Calculated properties

silicon [No. 227], Ta on Si's site at the 30° Shockley partial, Burgers vector 1/6⟨112⟩, line along ⟨110⟩, glide plane (111), core structure: glide set, with its core atoms paired along the line, one defect per 15.4 Å of line; r2SCAN; distance from Ta to its nearest atom (in the bulk, charge 0) 2.50 Å; Löwdin charge of Ta (in the bulk, charge 0) 0.65 e; Hirshfeld moment of Ta (in the bulk, charge 0) 0.65 μB; relaxation volume (in the bulk, charge 0) 9.9 Å³